We ran PBEsol on w-Al0.83Sc0.17N:Y with Y at 4.17% of cation sites (zero external stress, single Al38Sc8Y2N48 SQS cell, lowest-lying free (unconstrained) switching path found, 48-f.u. cell) (remark: not checked against measurements) and found that its ferroelectric switching energy barrier is 71.5 meV per formula unit.
When w-Al0.67Sc0.33N:Lu with Lu at 8.33% of cation sites (0 GPa, one Al28Sc16Lu4N48 quasirandom supercell, spatially uniform +P to −P switching through P6_3/mmc) is calculated with r2SCAN (remark: not checked against measurements), the ferroelectric switching energy barrier is 83.7 meV per formula unit, the relative energy of the reversed state (initial state = 0, dopants not redistributed) is 3.3 meV per formula unit and the spontaneous polarization P_s (half the switched charge along c) is 103.2 μC cm⁻².
When polar orthorhombic (Pca21) HfO2 with La on 6.25% of the cation sites and Mo on 3.12% of the cation sites (stress-free, one quasi-random Hf29La2MoO64 cell, lowest unconstrained path found for polarization reversal in 32 formula units) is calculated with PBEsol (remark: not checked against measurements), the ferroelectric switching energy barrier is 33.6 meV per formula unit.
We ran PBEsol on Hf0.5Zr0.5O2 (Pca2₁) ((111) film, -3% biaxial strain, Hf16Zr16O64 SQS cell, homogeneous polarization switching with polar and spacer layers interchanged) (remark: not checked against measurements) and found that its ferroelectric switching energy barrier is 29.6 meV per formula unit and its spontaneous polarization P_s (half the switched charge along c) is 59.7 μC cm⁻².
We ran HSE06 on r2SCAN+rVV10 geometries on polar orthorhombic (Pca21) HfO2 with Sc on 6.25% of the cation sites and Nb on 6.25% of the cation sites (stress-free, one quasi-random Hf28Sc2Nb2O64 cell, uniform polarization reversal with the polar and spacer layers swapping roles) (remark: not checked against measurements; may be too low, as this method's own top may lie elsewhere; another path to the same state is lower) and found that its ferroelectric switching energy barrier is 40.1 meV per formula unit.
We ran LDA on polar orthorhombic (Pca21) ZrO2 with Ce on 6.25% of the cation sites ((001) film at -2% biaxial strain, one quasi-random Zr30Ce2O64 cell, uniform polarization reversal with the polar and spacer layers swapping roles) (remark: not checked against measurements) and found that its ferroelectric switching energy barrier is 23.9 meV per formula unit, its relative energy of the reversed state (initial state = 0, dopants not redistributed) is 0.0 meV per formula unit and its spontaneous polarization P_s (half the switched charge along c) is 57.9 μC cm⁻².
We ran PBEsol on Sc-doped polar orthorhombic (Pca2_1) ZrO2 with Sc on 6.25% of cation sites, compensating vacancies on 1.56% and uncompensated vacancies on 1.56% of the O sites (stress-free cell, one SQS of composition Zr30Sc2O62, uniform +P to -P reversal, polar ↔ spacer layers) (remark: not checked against measurements) and found that its ferroelectric switching energy barrier is 34.0 meV per formula unit, its relative energy of the reversed state (initial state = 0, dopants not redistributed) is 8.8 meV per formula unit and its spontaneous polarization P_s (half the switched charge along c) is 53.9 μC cm⁻².
When La,Ce-codoped polar orthorhombic (Pca2_1) HfO2 with La on 6.25% and Ce on 3.12% of the cation sites and compensating vacancies on 1.56% of the O sites (no applied stress, one quasirandom Hf29La2CeO63 supercell, single-domain homogeneous reversal by way of the T phase (P4_2/nmc)) is calculated with HSE06 on r2SCAN+rVV10 geometries (remark: not checked against measurements; the tetragonal structure is distorted), the ferroelectric switching energy barrier is 60.0 meV per formula unit.
When polar Pca2₁ ZrO2 containing Pb on 3.12% of cation sites together with compensating O-site vacancies on 1.56% of O sites (stress-free cell, one SQS of composition Zr31PbO63, uniform +P to -P reversal, polar ↔ spacer layers) is calculated with LDA (remark: not checked against measurements), the ferroelectric switching energy barrier is 46.5 meV per formula unit, the relative energy of the reversed state (initial state = 0, dopants not redistributed) is 26.6 meV per formula unit and the spontaneous polarization P_s (half the switched charge along c) is 52.1 μC cm⁻².
We ran LDA on Sc/Ta co-substituted Pca2₁ Hf0.5Zr0.5O2 (Sc on 12.5% of cation sites, Ta on 12.5% of cation sites) (no applied stress, one quasirandom Hf12Zr12Sc4Ta4O64 supercell, single-domain homogeneous reversal by way of the T phase (P4_2/nmc)) (remark: not checked against measurements) and found that its ferroelectric switching energy barrier is 65.7 meV per formula unit, its relative energy of the reversed state (initial state = 0, dopants not redistributed) is -1.3 meV per formula unit and its spontaneous polarization P_s (half the switched charge along c) is 57.5 μC cm⁻².
When cation–anion codoped Pca2₁ ZrO2 (Ga on 3.12% of cation sites, F on 1.56% of anion sites) (zero external stress, single Zr31GaO63F SQS cell, lowest-lying free (unconstrained) switching path found, 32-f.u. cell) is calculated with r2SCAN (remark: not checked against measurements), the ferroelectric switching energy barrier is 32.1 meV per formula unit.
When wurtzite Al0.83Sc0.17N with compensating vacancies on 2.08% of the cation sites and compensating vacancies on 2.08% of the N sites (stress-free, one quasi-random Al39Sc8N47 cell, lowest unconstrained path found for polarization reversal in 48 formula units) is calculated with PBEsol (remark: not checked against measurements), the ferroelectric switching energy barrier is 63.2 meV per formula unit.
When w-Al0.75Sc0.25N:Y with Y at 16.7% of cation sites ((0001) film, -3% biaxial strain, Al28Sc12Y8N48 SQS cell, homogeneous polarization switching via the h-BN-like structure) is calculated with LDA (remark: not checked against measurements), the ferroelectric switching energy barrier is 360.7 meV per formula unit and the relative energy of the reversed state (initial state = 0, dopants not redistributed) is -2.8 meV per formula unit.
We ran HSE06 on r2SCAN+rVV10 geometries on Te-doped polar orthorhombic ZrO2 (Pca2₁) with Te on 12.5% of cation sites (stress-free cell, one SQS of composition Zr28Te4O64, uniform +P to -P reversal, polar ↔ spacer layers) (remark: not checked against measurements) and found that its ferroelectric switching energy barrier is 71.5 meV per formula unit.
We ran HSE06 on r2SCAN+rVV10 geometries on wurtzite ZnO with Mg on 50% of the cation sites ((0001) film at +1% biaxial strain, one quasi-random Zn24Mg24O48 cell, uniform polarization reversal through the layered hexagonal structure) (remark: not checked against measurements) and found that its ferroelectric switching energy barrier is 151.6 meV per formula unit.
We ran r2SCAN on wurtzite AlN with a Sc cation site fraction of 41.7% and every dopant column along c fully occupied (stress-free conditions, Al28Sc20N48 computational cell, 48 formula units reversing polarization by the lowest-barrier unconstrained path located) (remark: not checked against measurements) and found that its ferroelectric switching energy barrier is 58.8 meV per formula unit.
When polar orthorhombic (Pca21) Hf0.5Zr0.5O2 with Y on 3.12% of the cation sites, Gd on 3.12% of the cation sites and compensating vacancies on 1.56% of the O sites (stress-free, one quasi-random Hf15Zr15YGdO63 cell, uniform polarization reversal through the tetragonal structure) is calculated with r2SCAN (remark: not checked against measurements), the ferroelectric switching energy barrier is 49.9 meV per formula unit, the relative energy of the reversed state (initial state = 0, dopants not redistributed) is 19.1 meV per formula unit and the spontaneous polarization P_s (half the switched charge along c) is 47.0 μC cm⁻².
When polar orthorhombic (Pca21) Hf0.5Zr0.5O2 with Sc on 12.5% of the cation sites and compensating vacancies on 3.12% of the O sites (stress-free, one quasi-random Hf14Zr14Sc4O62 cell, uniform polarization reversal with the polar and spacer layers swapping roles) is calculated with PBEsol (remark: not checked against measurements), the ferroelectric switching energy barrier is 36.6 meV per formula unit, the relative energy of the reversed state (initial state = 0, dopants not redistributed) is 28.8 meV per formula unit and the spontaneous polarization P_s (half the switched charge along c) is 40.9 μC cm⁻².
When polar orthorhombic (Pca21) Hf0.5Zr0.5O2 with Ga on 18.8% of the cation sites and compensating vacancies on 4.69% of the O sites (stress-free, one quasi-random Hf13Zr13Ga6O61 cell, lowest unconstrained path found for polarization reversal in 32 formula units) is calculated with HSE06 on r2SCAN+rVV10 geometries (remark: not checked against measurements), the ferroelectric switching energy barrier is 87.0 meV per formula unit.
When polar orthorhombic (Pca21) HfO2 with Bi on 6.25% of the cation sites and compensating vacancies on 1.56% of the O sites (stress-free, one quasi-random Hf30Bi2O63 cell, uniform polarization reversal through the tetragonal structure) is calculated with PBEsol (remark: not checked against measurements; the tetragonal structure is distorted), the ferroelectric switching energy barrier is 79.5 meV per formula unit, the relative energy of the reversed state (initial state = 0, dopants not redistributed) is 42.6 meV per formula unit and the spontaneous polarization P_s (half the switched charge along c) is 48.5 μC cm⁻².
When w-GaN:In with In at 33.3% of cation sites ((0001) film, -1% biaxial strain, Ga32In16N48 SQS cell, homogeneous polarization switching via the h-BN-like structure) is calculated with r2SCAN+rVV10 (remark: not checked against measurements), the ferroelectric switching energy barrier is 568.7 meV per formula unit, the relative energy of the reversed state (initial state = 0, dopants not redistributed) is 0.2 meV per formula unit and the spontaneous polarization P_s (half the switched charge along c) is 128.2 μC cm⁻².
When polar Pca2₁ Hf0.5Zr0.5O2 containing Ga on 6.25% of cation sites together with compensating O-site vacancies on 1.56% of O sites (-2% biaxially strained (001) film, disorder represented by a single Hf15Zr15Ga2O63 SQS, concerted polarization flip via Pbcm as the oxygens pass between cations from one side of their plane to the other) is calculated with HSE06 on r2SCAN+rVV10 geometries (remark: not checked against measurements), the ferroelectric switching energy barrier is 146.0 meV per formula unit.
We ran r2SCAN+rVV10 on Al-doped polar orthorhombic (Pca2_1) HfO2 with Al on 6.25% of cation sites, compensating vacancies on 1.56% and uncompensated vacancies on 1.56% of the O sites (zero external stress, single Hf30Al2O62 SQS cell, lowest-lying free (unconstrained) switching path found, 32-f.u. cell) (remark: not checked against measurements; the saddle is unconfirmed; a path that begins at a vacancy wasn't tried) and found that its ferroelectric switching energy barrier is 62.4 meV per formula unit.
When Y/Nb co-substituted Pca2₁ ZrO2 (Y on 6.25% of cation sites, Nb on 6.25% of cation sites) (-2% biaxially strained (001) film, disorder represented by a single Zr28Y2Nb2O64 SQS, concerted polarization flip via Pbcm as the oxygens pass between cations from one side of their plane to the other) is calculated with LDA (remark: not checked against measurements), the ferroelectric switching energy barrier is 117.1 meV per formula unit, the relative energy of the reversed state (initial state = 0, dopants not redistributed) is 0.1 meV per formula unit and the spontaneous polarization P_s (half the switched charge along c) is 65.9 μC cm⁻².